Calculated properties

[GGA-PBE] SnSi2CGe2 (Imm2), (100) surface, 5.8 Å film: mean nearest-neighbor separation = 2.112 Å, film thickness (nucleus to nucleus) = 4.641 Å, separation of the closest pair of atoms = 1.785 Å